Calculated properties

VFeO₃ (space group R3̄, no. 148), start: HSE06 by G₀W₀@HSE06 -> band gap by G0W0 from HSE06 1.64 eV, least direct gap within one spin by G0W0 from HSE06 1.81 eV, splitting of the conduction edge between the spins by G0W0 from HSE06 1.90 eV, splitting of the valence edge between the spins by G0W0 from HSE06 2.02 eV
CuMnC₂O₆ (space group P1̄, no. 2), start: HSE06 by G₀W₀@HSE06 -> band gap by G0W0 from HSE06 4.34 eV, least direct gap within one spin by G0W0 from HSE06 4.39 eV, splitting of the conduction edge between the spins by G0W0 from HSE06 2.56 eV, splitting of the valence edge between the spins by G0W0 from HSE06 1.07 eV
CdCuO₂ (space group P2/c, no. 13), start: HSE06 by G₀W₀@HSE06 -> band gap by G0W0 from HSE06 1.34 eV, least direct gap within one spin by G0W0 from HSE06 1.38 eV, splitting of the conduction edge between the spins by G0W0 from HSE06 0.04 eV, splitting of the valence edge between the spins by G0W0 from HSE06 0.32 eV
La2CuFeO6 (space group R-3), start: HSE06 by G₀W₀@HSE06 -> band gap by G0W0 from HSE06 1.85 eV, least direct gap within one spin by G0W0 from HSE06 2.26 eV, splitting of the conduction edge between the spins by G0W0 from HSE06 1.70 eV, splitting of the valence edge between the spins by G0W0 from HSE06 0.73 eV